formula; space group; method; result
NaSeF5; Pnma; DFT (r2SCAN); "effective mass of holes in the b direction 8.4 m_0; m_h* (∥ a) 8.7 m_0; c-axis hole mass m_h,c 37 m_0"
calcium vanadium fluoride CaVF4; I4_1md; r2SCAN+U; "hole effective mass in the ab plane 28 m_0; c-axis hole mass m_h,c 47 m_0"
YSbTe; Pnma; r2SCAN+rVV10; "effective mass of holes in the b direction 0.24 m_0; m_h* (∥ a) 0.26 m_0; c-axis hole mass m_h,c 1.8 m_0"
CsRbZn2As2; P-3m1; r2SCAN+rVV10; "hole effective mass in the ab plane 0.28 m_0; c-axis hole mass m_h,c 7.8 m_0"
Mo3FeLiRb2O12; Pnma; r2SCAN+U; "c-axis hole mass m_h,c 3.0 m_0; effective mass of holes in the b direction 29 m_0"
AgAsSe2; R-3m; DFT (r2SCAN); "hole effective mass in the ab plane 0.21 m_0; c-axis hole mass m_h,c 0.31 m_0"
InNaGeSe4; I-4; r2SCAN+rVV10; "hole effective mass in the ab plane 1.7 m_0; c-axis hole mass m_h,c 1.5 m_0"
C12H9Br2NO2S; P-1; r2SCAN+rVV10; "hole effective mass at 3 degrees from the crystallographic a direction 4.8 m_0; hole effective mass at 5° from the normal to the ac plane 19 m_0"
Bi5O7Br; Cmce; r2SCAN+rVV10; "effective mass of holes in the b direction 1.7 m_0; m_h* (∥ a) 1.9 m_0; c-axis hole mass m_h,c 5.5 m_0"
NaCl3; Pnma; DFT (r2SCAN); "m_h* (∥ a) 3.8 m_0; effective mass of holes in the b direction 5.6 m_0; c-axis hole mass m_h,c 19 m_0"
rubidium titanium osmium oxide Rb2TiOs3O12; C2; DFT (r2SCAN); "hole effective mass at 14 degrees from the crystallographic a direction 4.3 m_0; effective mass of holes in the b direction 5.1 m_0; m_h* (14° from c*) 6.9 m_0"
Rb2NaHgF6; I4/m; DFT (r2SCAN); "hole effective mass in the ab plane 9.7 m_0; c-axis hole mass m_h,c 3.8 m_0"
M2-phase VO2; -; r2SCAN+U; "effective mass of holes in the b direction 1.7 m_0; m* of holes at 42° from the c-axis 3.3 m_0; hole effective mass at 42° from the normal to the bc plane 9.8 m_0"
MnP4O11; P21/c; r2SCAN+U; "hole effective mass along a direction 10° from [101] 12 m_0; hole effective mass along a direction 9° from [10−1] 31 m_0"
Na3Ti2VSe6; C2/m; DFT (r2SCAN); "hole effective mass at 10 degrees from the crystallographic a direction 1.9 m_0; m_h* (10° from c*) 1.9 m_0; effective mass of holes in the b direction 2.6 m_0"
Al2Ag2GeS6; C2/m; DFT (r2SCAN); "effective mass of holes in the b direction 0.61 m_0; hole effective mass along a direction 2° from [10−1] 0.85 m_0; hole effective mass along a direction 6° from [101] 1.6 m_0"
ZnCoGd2As2O2; P-4m2; DFT (r2SCAN); hole effective mass in the ab plane 0.52 m_0
barium plutonium sulfide Ba4PuS6; R-3c; r2SCAN+rVV10; "hole effective mass in the ab plane 7.5 m_0; c-axis hole mass m_h,c 5.5 m_0"
ordered Mg0.5Cd0.5Te; R3m; r2SCAN+rVV10; "hole effective mass in the ab plane 0.51 m_0; c-axis hole mass m_h,c 2.1 m_0"
Ac2CuAlO6; P4/mmm; DFT (r2SCAN); hole effective mass in the ab plane 0.31 m_0
lanthanum plutonium oxide La2PuO6; Immm; DFT (r2SCAN); "c-axis hole mass m_h,c 4.3 m_0; effective mass of holes in the b direction 5.0 m_0; m_h* (∥ a) 7.1 m_0"
marcasite-type NiSe2; Pnnm; DFT (r2SCAN); "effective mass of holes in the b direction 0.40 m_0; m_h* (∥ a) 0.54 m_0; c-axis hole mass m_h,c 1.4 m_0"
Ba2Nb6O15(TeO3)2; C2/m; DFT (r2SCAN); "m_h* (∥ a) 2.1 m_0; effective mass of holes in the b direction 4.3 m_0; out-of-plane hole effective mass (⊥ ab) 47 m_0"
rubidium magnesium indium chloride Rb2Mg2InCl7; I4/mmm; r2SCAN+rVV10; hole effective mass in the ab plane 1.0 m_0
ordered AlAs0.5P0.5; P-4m2; DFT (r2SCAN); "hole effective mass in the ab plane 0.53 m_0; c-axis hole mass m_h,c 0.59 m_0"
Ca3AsBr2Cl; P4/mmm; r2SCAN+rVV10; "hole effective mass in the ab plane 0.60 m_0; c-axis hole mass m_h,c 0.49 m_0"
RbFe(SeO4)2; P321; r2SCAN+U; "hole effective mass in the ab plane 5.2 m_0; c-axis hole mass m_h,c 3.1 m_0"
barium lead oxide Ba2Pb3O8; C2/m; DFT (r2SCAN); "effective mass of holes in the b direction 1.5 m_0; c-axis hole mass m_h,c 3.5 m_0; m_h* normal to the bc plane 38 m_0"
cesium thallium palladium chloride CsTlPdCl4; Pmmm; r2SCAN+rVV10; "effective mass of holes in the b direction 1.6 m_0; c-axis hole mass m_h,c 4.2 m_0; m_h* (∥ a) 4.3 m_0"
copper magnesium vanadium oxide Cu3MgV4O14; P1; DFT (r2SCAN); "hole effective mass at 4 degrees from the crystallographic a direction 14 m_0; hole effective mass at 3° from the normal to the ac plane 21 m_0; m_h* (17° from c*) 27 m_0"
Bi3SBr7; P3m1; r2SCAN+rVV10; "hole effective mass in the ab plane 2.5 m_0; c-axis hole mass m_h,c 6.3 m_0"
Ca2SiS4; P2_1; DFT (r2SCAN); "effective mass of holes in the b direction 0.85 m_0; m_h* along [101] 3.1 m_0; hole effective mass along a direction 10° from [10−1] 5.2 m_0"